Calculated properties

With r²SCAN, we obtain for triclinic SnSr4N4 (P-1, No. 2) a ΔE(VB1–VB2) of 0.06 eV.
Calculations on monoclinic C14H20O5 (P21, No. 4) with r2SCAN+rVV10 yield a ΔE(VB1–VB2) of 0.00 eV.
With r2SCAN+rVV10, we obtain for triclinic C12H12Cl3NO2 (P-1, No. 2) a ΔE(VB1–VB2) of 0.01 eV.
Calculations on AgSbSe2F6 (C2/c) with r²SCAN yield a ΔE(VB1–VB2) of 0.01 eV.
With r²SCAN, we obtain for tetragonal BiInRh2Nb2 (I-42d, No. 122) a ΔE(VB1–VB2) of 0.00 eV.
With r2SCAN+rVV10, we obtain for triclinic C10H16O4S2 (P-1, No. 2) a ΔE(VB1–VB2) of 0.16 eV.
Calculations on ZnSnP2O7 (P-1) with r²SCAN yield a ΔE(VB1–VB2) of 0.55 eV.
Calculations on trigonal InCu2YO4 (P-3m1, No. 164) with r²SCAN yield a ΔE(VB1–VB2) of 0.00 eV.
Calculations on triclinic pyridine iodine monochloride (P-1, No. 2) with r2SCAN+rVV10 yield a ΔE(VB1–VB2) of 0.00 eV.
Calculations on Li2PbCeCl8 (P-1) with r2SCAN+rVV10 yield a ΔE(VB1–VB2) of 0.34 eV.
Calculations on orthorhombic C4H11NO4 (Pca21, No. 29) with r2SCAN+rVV10 yield a ΔE(VB1–VB2) of 0.00 eV.
With r²SCAN, we obtain for AlSiO3(OH) (P21/c) a ΔE(VB1–VB2) of 0.06 eV.
Calculations on SrGa2O(BO3)2 (R32) with r²SCAN yield a ΔE(VB1–VB2) of 0.00 eV.
Calculations on K2PCl5 (I4mm) with r2SCAN+rVV10 yield a ΔE(VB1–VB2) of 1.15 eV.
With r2SCAN+rVV10, we obtain for cubic ZnSrCs2Cl6 (Fm-3m, No. 225) a ΔE(VB1–VB2) of 0.00 eV.
Calculations on rhombohedral Si19Te8 (R3c, No. 161) with r²SCAN yield a ΔE(VB1–VB2) of 0.00 eV.